Simulation summary

Q: What does GFN1-xTB (tight binding) give for trigonal Ti3S3Se2Te [P3m1] (remark: doubtful: it relaxed to a cell whose proportions differ from the given one's by over 8%)?
A: The density of electronic states g(E) within roughly 0.2 eV on either side of the Fermi level is 1.121 states/eV per atom.

Task: estimate the HSE06 result for trigonal Co3Pd2Pt3 [P3m1].
Answer: density of electronic states g(E) within roughly 0.2 eV on either side of the Fermi level 0.515 states/eV per atom, spin polarisation near the Fermi level -50.02 % and largest single-site spin moment (m_max) 2.321 Bohr magnetons

Task: estimate the r2SCAN result for Ti5Co3 [P4/mmm] (at 3 GPa).
Answer: density of electronic states g(E) within roughly 0.2 eV on either side of the Fermi level 0.685 states/eV per atom, spin polarisation near the Fermi level 17.44 % and largest single-site spin moment (m_max) 1.295 Bohr magnetons

Q: What does r2SCAN give for tetragonal Pt4AuNi5 [P4/mmm]?
A: The density of electronic states g(E) within roughly 0.2 eV on either side of the Fermi level is 1.041 states/eV per atom, the spin polarisation near the Fermi level is -65.41 % and the largest single-site spin moment (m_max) is 0.963 Bohr magnetons.

Q: What does r2SCAN+D3(BJ) give for trigonal ordered Hf0.5Ti0.5SSe [P-3m1] (-0.5% biaxial strain parallel to (0001))?
A: The density of electronic states g(E) within roughly 0.2 eV on either side of the Fermi level is 0.205 states/eV per atom, the total energy per atom referenced to zero strain is 0.653 meV/atom and the avg. in-plane stress (+ = tension) is -0.800 GPa.

Task: estimate the PBEsol result for trigonal TiRuIr2Si5 [P3m1].
Answer: density of electronic states g(E) within roughly 0.2 eV on either side of the Fermi level 0.478 states/eV per atom

Task: estimate the MS-PBEl result for A15 triniobium tin [Pm-3n].
Answer: density of electronic states g(E) within roughly 0.2 eV on either side of the Fermi level 1.414 states/eV per atom

Q: What does SG4 give for tetragonal Zr4NbGa3 [I4/mmm]?
A: The density of electronic states g(E) within roughly 0.2 eV on either side of the Fermi level is 0.379 states/eV per atom.

Q: What does SCAN give for La3RuSi [Pm-3m]?
A: The density of electronic states g(E) within roughly 0.2 eV on either side of the Fermi level is 0.477 states/eV per atom.

Q: What does OFR2 give for trigonal Au4In3Sb3 [P3m1] (+2% biaxial strain parallel to (0001))?
A: The density of electronic states g(E) within roughly 0.2 eV on either side of the Fermi level is 0.385 states/eV per atom.

Q: What does PBEsol give for monoclinic ZrTi2PdSi4 [Pm] (+1.6% biaxial strain parallel to (010))?
A: The density of electronic states g(E) within roughly 0.2 eV on either side of the Fermi level is 0.447 states/eV per atom, the total energy per atom referenced to zero strain is 4.961 meV/atom and the avg. in-plane stress (+ = tension) is 3.274 GPa.

Q: What does r2SCAN give for Sr4Zn [I4/mmm]?
A: The density of electronic states g(E) within roughly 0.2 eV on either side of the Fermi level is 0.968 states/eV per atom.

Q: What does r2SCAN give for rhombohedral zinc diphosphide [R3m] (-1% biaxial strain parallel to (11-20))?
A: The density of electronic states g(E) within roughly 0.2 eV on either side of the Fermi level is 0.302 states/eV per atom, the mean Fermi speed is 9.741 10⁵ m/s, the total energy per atom referenced to zero strain is 1.563 meV/atom and the avg. in-plane stress (+ = tension) is -1.574 GPa.

Q: What does LAK give for tetragonal Sr2Ti2O5 [P4/mmm]?
A: The density of electronic states g(E) within roughly 0.2 eV on either side of the Fermi level is 0.264 states/eV per atom.

Q: What does SCAN give for trigonal Mo2Si [P-31m]?
A: The density of electronic states g(E) within roughly 0.2 eV on either side of the Fermi level is 0.428 states/eV per atom.

Task: estimate the LDA result for cubic CeNi2In [Fm-3m].
Answer: density of electronic states g(E) within roughly 0.2 eV on either side of the Fermi level 1.326 states/eV per atom and mean Fermi speed 2.785 10⁵ m/s

Q: What does PBEsol give for orthorhombic tantalum phosphide [Cmcm] (+1% biaxial strain parallel to (001))?
A: The density of electronic states g(E) within roughly 0.2 eV on either side of the Fermi level is 0.492 states/eV per atom, the mean Fermi speed is 4.656 10⁵ m/s, the total energy per atom referenced to zero strain is 4.009 meV/atom and the avg. in-plane stress (+ = tension) is 4.201 GPa.

Task: estimate the r2SCAN+D3(BJ) result for hexagonal ruthenium(III) iodide [P6_3/mcm] (+1.5% shear, axes [0001] and [1-100]).
Answer: density of electronic states g(E) within roughly 0.2 eV on either side of the Fermi level 0.965 states/eV per atom, total energy per atom referenced to zero strain 0.110 meV/atom and shear component of the stress tensor 0.075 GPa

Q: What does r2SCAN give for hexagonal scandium monotelluride [P6_3/mmc] (+0.75% biaxial strain parallel to (10-10))?
A: The density of electronic states g(E) within roughly 0.2 eV on either side of the Fermi level is 0.604 states/eV per atom, the total energy per atom referenced to zero strain is 0.913 meV/atom and the avg. in-plane stress (+ = tension) is 0.775 GPa.

Task: estimate the vdW-DF-C09 result for HfTiSSe3 [Pm] (+3% shear strain between [010] and [100]).
Answer: density of electronic states g(E) within roughly 0.2 eV on either side of the Fermi level 0.126 states/eV per atom

Q: What does LDA give for tetragonal NbTaGe [I4/mmm]?
A: The density of electronic states g(E) within roughly 0.2 eV on either side of the Fermi level is 0.563 states/eV per atom.

Q: What does optB88-vdW give for Sr2N [R-3m]?
A: The density of electronic states g(E) within roughly 0.2 eV on either side of the Fermi level is 0.327 states/eV per atom and the mean Fermi speed is 4.605 10⁵ m/s.

Task: estimate the rev-vdW-DF2 result for monoclinic GeSe3 [P2_1/m] (-1.6% biaxial strain parallel to (001)).
Answer: density of electronic states g(E) within roughly 0.2 eV on either side of the Fermi level 0.130 states/eV per atom, total energy per atom referenced to zero strain 2.584 meV/atom and avg. in-plane stress (+ = tension) -1.024 GPa

Q: What does optPBE-vdW give for rhombohedral TiInF6 [R-3m]?
A: The density of electronic states g(E) within roughly 0.2 eV on either side of the Fermi level is 0.419 states/eV per atom and the largest single-site spin moment (m_max) is 0.000 Bohr magnetons.